First-principles data

formula; symmetry; theory; remark; relative energy (diamond lattice taken as zero) [meV atom⁻¹]
hcp elemental tin; P6_3/mmc, #194; AM05; doubtful: it includes the strain energy of another functional's geometry; 6.78